SCAN+rVV10 run on Ta2O5 (Cmmm) finished: ΔHf = -3.10 eV per atom [observed: Ta2O5 (phase not stated): formation enthalpy = -2100 kJ/mol (298 K)]
DFT (LDA) run on Ti2TaMo3 (Cmmm) finished: ΔHf = -0.11 eV per atom
DFT (LDA) run on ZnGeSe2 (P3m1) finished: ΔHf = -0.40 eV per atom
SevenNet-l3i5 (machine-learned potential) run on ZrSiO4 (I-4m2) finished: ΔHf = -2.98 eV per atom [observed: ZrSiO4 (zircon, I41/amd): formation enthalpy = -2033.4 kJ/mol (298 K)]
PET-OMat-S (machine-learned potential) run on Mg3CdSTe3 (R3m) finished: ΔHf = -0.86 eV per atom
DFT (LDA) run on LaRu2GeP (I4mm) finished: ΔHf = -0.92 eV per atom
DFT-PBEsol run on HfZr3O8 (I-42m) finished: ΔHf = -3.57 eV per atom
PET-OMAD-S (machine-learned potential) run on Rb2Te5 (C2/m) finished: ΔHf = -0.53 eV per atom
PET-MAD-S 1.6 (machine-learned potential) run on ZrPdIn5 (P4/mmm) finished: ΔHf = -0.36 eV per atom
WC run on Ta2SiGe (Cmmm) (remark: doubtful: it includes the strain energy of another functional's geometry) finished: ΔHf = -0.20 eV per atom
DFT-PBEsol run on PbSn2SSe2 (P-3m1) finished: ΔHf = -0.47 eV per atom
r2SCAN+SOC run on Mg2CuPt3Zn6 (Imm2) finished: ΔHf = -0.42 eV per atom
DFT-PBEsol run on ZnAl2GeN4 (Pm) finished: ΔHf = -0.84 eV per atom
DFT-HSE06 run on MgCo2In (Fm-3m) finished: ΔHf = 0.29 eV per atom
DFT (LDA) run on ScRhAu2 (P4/mmm) finished: ΔHf = -0.74 eV per atom
DFT-PBEsol run on Fr2KAsH2F4 (I4/mmm) finished: ΔHf = -1.64 eV per atom
DFT-r2SCAN run on TaCu5 (P4/mmm) finished: ΔHf = 0.07 eV per atom
MS-B86bl run on ZrNbRuN3 (P6322) finished: ΔHf = -0.52 eV per atom
DFT-r2SCAN run on La6N2Se3S (C2) finished: ΔHf = -1.98 eV per atom
DFT-HSE06 run on Mg2Hf2As3P (Pm) finished: ΔHf = -0.94 eV per atom
r2SCAN+rVV10 run on PbSi5C6 (C222) (remark: doubtful: it includes the strain energy of another functional's geometry) finished: ΔHf = 0.03 eV per atom
DFT-r2SCAN run on Sc2Si2O7 (P21/c) finished: ΔHf = -3.44 eV per atom
r2SCAN-L run on BeMgCd2Te3Se (Cm) finished: ΔHf = -0.65 eV per atom
DFT (LDA) run on CaTlN (P4/nmm) finished: ΔHf = -0.62 eV per atom
PBEsol+D3(BJ) run on CsRbInBr5 (Pmmm) finished: ΔHf = -1.59 eV per atom
SevenNet-0 (machine-learned potential) run on Zr2AuAg (P4mm) finished: ΔHf = -0.34 eV per atom
DFT-HSE06 run on TiNbCSi (Pmm2) finished: ΔHf = -0.34 eV per atom
DFT-PBEsol run on Ba2SnNbO6 (Fm-3m) finished: ΔHf = -2.61 eV per atom
MS-PBEl run on TaAu (P4/nmm) finished: ΔHf = -0.14 eV per atom
DFT-r2SCAN run on In4AlP3Sb2 (Imm2) finished: ΔHf = -0.31 eV per atom
MACE-MPA-0+D3(BJ) (machine-learned potential) run on MgZn5Te2Se4 (Cm) finished: ΔHf = -0.63 eV per atom
MACE-MPA-0 (machine-learned potential) run on Nb6Mo (C2/m) finished: ΔHf = -0.04 eV per atom